Crystal; Space group; Method; Remark; Energy of formation [eV per atom]; lab value
InB4PSb3As; P1, no. 1; PET-OMAD-S (machine-learned potential); -; 0.3; -
SeP2O6F2; P-3, no. 147; PBEsol+D3(BJ); doubtful: it includes the strain energy of another functional's geometry; -1.9; -
GaSBr; Pmn21, no. 31; MACE-MPA-0+D3(BJ) (machine-learned potential); -; -1.0; -
NaLi3Be2Te3S; Cm, no. 8; r²SCAN; -; -0.9; -
NiSe; Fm-3m, no. 225; HSE06; doubtful: a missing or small moment may come from starting with too little spin, or none; -0.2; NiSe (phase not stated): formation enthalpy -14.1 kcal/mol (298 K)
HfMoN; P4/nmm, no. 129; r²SCAN; -; -1.3; -
Rb2MgCl4; I4/mmm, no. 139; PBEsol; -; -2.0; -
Ti2NbN3; I4/mmm, no. 139; SOGGA; -; -1.7; -
TaW2Ru2; I4/mmm, no. 139; BEEF-vdW; -; 0.1; -
Sr3VAsO8; R3m, no. 160; TM; -; -2.7; -
AuCu2In; P4/mmm, no. 123; r²SCAN; -; -0.1; -
Mn2OsC6As6; P-31m, no. 162; mBEEF; doubtful: it includes the strain energy of another functional's geometry; 1.1; -
LaTi2MgC; P4/mmm; r²SCAN; -; 0.0; -
MgGaAl; Imma, no. 74; PBEsol; -; -0.1; -
CaY2SbN; P4/mmm, no. 123; HSE06; doubtful: it includes the strain energy of another functional's geometry; -1.1; -
Sr4S3Se; Pm-3m; r²SCAN; -; -2.4; -
CaMgY4O8; Amm2, no. 38; MACE-MPA-0+D3(BJ) (machine-learned potential); -; -3.4; -
Sn4Te3Se; C2; optB86b-vdW; doubtful: it includes the strain energy of another functional's geometry; -0.2; -
CaRuZn; Imma, no. 74; r²SCAN; -; -0.2; -
Mg3Zn2O5; R-3m, no. 166; LDA; doubtful: it includes the strain energy of another functional's geometry; -2.6; -
Rb2Na2SeTe; P4mm, no. 99; PET-OMAD-S (machine-learned potential); -; -1.0; -
SiGe3S8; P1, no. 1; HSE06+D3(BJ); -; -0.6; -
SiSb2S4; R-3m, no. 166; r2SCAN+rVV10; -; -0.2; -
Ti2SSeTe2; Pm, no. 6; MS-B86bl; doubtful: it includes the strain energy of another functional's geometry; -1.0; -